At the rev-vdW-DF2 level, Si-terminated C49-TiSi2(021) with Br in place of one Si atom 0.3 Å below the surface (setting a < c < b, Br not retained on the lattice site) (remark: this method missed its lab check on pure metals; the real surface would probably be partly covered by its own adatoms) shows a substitution energy (Br taken from gaseous HBr minus ½ H2, Si returned to solid Si) of -1.02 eV and a segregation energy (from the like site 5.1 Å deep, negative if this site is favored) of -3.60 eV.
At the r2SCAN+rVV10 level, polar orthorhombic (Pca21) Hf0.5Zr0.5O2 with La on 6.25% of the cation sites and W on 3.12% of the cation sites (zero stress, one Zr15Hf14La2WO64 SQS supercell, coherent switching, oxygen moving across the cation planes, Pbcm pathway) (remark: this method missed its lab check; real films switch at far lower fields) shows an intrinsic coercive field from the path's steepest slope (forward) of 15.6 MV/cm and an intrinsic coercive field from the path's steepest slope (backward) of 15.5 MV/cm.
At the DFT-r2SCAN level, an O atom (bonded to 4 In; 3.67 Å from the defect) at interstitial H (charge +1; as a hydroxyl; nearest metals In at 2.6 Å, In at 2.6 Å, Zn at 2.7 Å, In at 2.8 Å and In at 3.3 Å) in amorphous In-Ga-Zn oxide (In:Ga:Zn = 10:1:1) (remark: not checked against measurements; a learned potential made the glass; without the cell's charged background, about 0.2 eV higher per unit of positive charge; with the core hole its sign may differ) shows an initial-state O 1s binding-energy shift (relative to its element's mean in the defect-free film) of 0.31 eV and an initial-state O 1s binding-energy shift (relative to the same atom without the defect) of -0.13 eV.
According to ωB97M-V/SMD//B3LYP-D4 with no outer waters, [TiF(OH)(H2O)4]⁺ dissolved in water (octahedral, spin multiplicity 2) has a HOMO energy of -8.423 eV, a LUMO energy (may be a diffuse state) of 0.434 eV, a continuum solvation energy of -330.4 kJ/mol and a dipole moment (about the center of mass) of 5.19 D.